Simulation summary

Crystal, Symmetry, System, Theory, Remark, Result
"initially bare Au(111), after adsorbing 1.1 F per nm²", -, 0.87 nm² cell, rev-vdW-DF2//r2SCAN+rVV10, r2SCAN+rVV10 missed its lab check on level shifts, work function Φ 5.71 eV; change in work function from the unmodified surface 0.27 eV
gaseous Pd(CO)3, -, name: tricarbonylpalladium, CCSD(T)//ωB97X-D3(BJ), not checked against measurements, IP_vert 9.09 eV; AIE 8.27 eV; vertical electron affinity EA_v 0.57 eV; electron affinity E(optimized neutral) − E(optimized anion) 0.76 eV; E(neutral) − E(anion) at the anion's equilibrium geometry 0.83 eV
hexagonal La2O3, -, "V(O)–Ge(La), charge -1, on the O site with 4 La at 2.37 to 2.45 Å, atom: Ge with 2 O at 1.98 to 2.08 Å, part of the defect", HSE06 ΔSCF on r2SCAN geometries, such values missed their lab check, Ge 2p BE shift referenced to the germanium-on-lanthanum defect with charge +1 -2.58 eV
gaseous Hf(OMe)4(NMe3), -, name: tetramethoxo(trimethylamine)hafnium, ωB97M-V//ωB97X-D3(BJ), not checked against measurements, IP_vert 9.26 eV; IE_ad (cation made up of loosely associated fragments) 7.76 eV
fourth transition state in the aqueous cleavage of the Si-N bond of Si(NH2)(OH)2-NHSiH3 (a cluster model of silicon nitride) by HF2⁻ with NH4⁺, -, "3 further explicit waters, etchant at 1 mol/L, its parts already together, associative path; at this point: Si-N breaks", ωB97M-V/SMD//B3LYP-D4, -, Si(central)–N(leaving) Wiberg index 0.21; net atomic charge of the silicon centre from intrinsic atomic orbitals 1.88 e; q_IAO(leaving N) -0.97 e
gas-phase formation of B(CH2CH3)2(CH3) and Zn(C2H5)(CH3) from B(CH2CH3)(CH3)2 and Zn(C2H5)2 via ligand exchange, -, -, ωB97X-D3(BJ), -, "relative entropy ΔS of the singlet TS in step 2 of 2 at 298 K and 1 bar (separated reactants as zero) -212.3 J/(mol K); zero-point energy contribution to the transition-state enthalpy relative to the separated reactants (singlet pathway, step 2 of 2) 9.6 kJ/mol"
low-density amorphous structure of InGaZnO4 at 4.75 grams per cubic centimetre, -, "Ga atom (neighbours O at 1.81, 1.86, 1.87 and 1.88 Å; nearest metal Zn at 3.00 Å; 4.55 Å from the defect) at an O vacancy (charge +1; the missing O was bonded to 2 In and 1 Zn; nearest metals In at 2.1 Å, Zn at 2.4 Å, Zn at 2.8 Å, Zn at 3.7 Å and Ga at 4.0 Å)", HSE06 on r2SCAN geometries, a learned potential made the glass; this form is never the stable one in HSE06, s contribution to the local spin moment in the PAW sphere 0.004 electrons; p-orbital spin population in the atom's PAW sphere 0.006 electrons; spin-up minus spin-down d occupation in the atom's PAW sphere 0.002 electrons
"Si0.5Ge0.5(100)-(2×1), with one Cl on each dimer atom", -, "etch step (*Ge)(*Si)GeCl2 → the surface without it + GeCl2(g) (GeCl2 leaving; once the site has reacted with 1 HCl), at the Ge that starts bonded to Cl at 2.17, Cl at 2.18, Si at 2.41 and Ge at 2.45 Å, whose 2.41 Å bond breaks, whose 2.45 Å bond breaks, 1.22 nm² cell", RPBE//r2SCAN+rVV10, not checked against measurements; includes the strain of a crowded layer; one random arrangement of the alloy, "reaction energy with the products still on the surface, before desorption 0.40 eV"
unmodified α-Al2O3(0001) surface, -, "reaction Al* + 3 CH3SH(g) → Al vacancy holding 3 H + Al(SCH3)3(g) at a top Al atom (originally bonded to 3 O), 1.37 nm² supercell", RPBE//r2SCAN+rVV10, r2SCAN+rVV10 missed its lab check on which materials etch, energy of the overall reaction per atom removed 0.37 eV
amorphous Ga-Zn-O with Ga:Zn = 5:1, -, "O atom (bonded to 3 Ga; 2.53 Å from the defect) at an O vacancy with one H 2.9 Å away (charge -1; as H on metal; the missing O was bonded to 3 Ga; the metals nearest to the vacant site are Ga at 1.5 Å, Ga at 1.6 Å, Ga at 2.1 Å, Ga at 3.1 Å and Ga at 3.5 Å)", r²SCAN, such values missed their lab check; a learned potential made the glass; metals trap two of the electrons, ¹⁷O NMR quadrupolar coupling parameter C_Q 5.06 MHz; quadrupole asymmetry parameter η 0.63
Si on Nb's site in amorphous Ni60Nb40, -, mean over sites, PBEsol on r2SCAN geometries, not checked against measurements; a learned potential made the glass; only 1 site gave a value; sites were chosen for an easy hop of the host's atom, activation barrier for a jump into an adjacent vacant Nb site 0.23 eV
SiH4* + Br* → SiH3* + HBr* at the Si-terminated (10-12) facet of NbSi2 with 6.5 Br per nm² already preadsorbed, -, supercell area of 1.53 nm², r2SCAN+rVV10//rev-vdW-DF2, "the same calculation in rev-vdW-DF2 missed its lab check on clean surfaces' barriers; the surface itself rearranges; the barrier may be too high, as the path starts above the reactants' lowest state; the layer rearranges into a higher form than its reference, and a lower one may exist", "reaction barrier referenced to the separately adsorbed reactants 2.13 eV; Ea,rev (from separately adsorbed products) 1.67 eV"
intermetallic CuAl2, I4/mcm, "zinc atoms randomly occupying aluminum lattice sites, defect-to-lattice-site ratio 11.9:100, corresponding to 18% of the aluminum positions", GGA-PBEsol, -, d_min(Zn–Zn) 2.67 angstrom; closest Zn···Cu contact 2.52 angstrom; closest Zn···Al contact 2.64 angstrom; d_min(Cu–Cu) 2.35 angstrom; closest Cu···Al contact 2.51 angstrom; d_min(Al–Al) 2.69 angstrom
antipolar orthorhombic (Pbca) Hf0.5Zr0.5O2 with Al on 12.5% of the cation sites and compensating vacancies on 3.12% of the O sites, -, "clamped to the polar phase's (111) plane at +2% biaxial strain, in its own lowest orientation, one quasi-random Hf14Zr14Al4O62 cell", r2SCAN+rVV10, -, cell volume per cation 33.33 Å^3; average biaxial film stress σf (compressive negative) 5.2 GPa
gaseous MnBr2, -, name: manganese dibromide, r2SCAN-D4//ωB97X-D3(BJ), "not checked against measurements; this method's vertical and adiabatic electronic energies are in an impossible order, so at least one is poor", IP_vert 9.71 eV; AIE 10.06 eV
clean MgO(100) surface, -, "ordered monolayer of the amine C12H27N (R-NH2 → RNH2*, R = dodecyl), 3.25 molecules/nm², 2 per cell", rev-vdW-DF2, this kind of calculation missed its lab check; such changes were mostly too negative, "ΔWF upon coating (vacuum-level offset, band bending not included) -1.38 eV"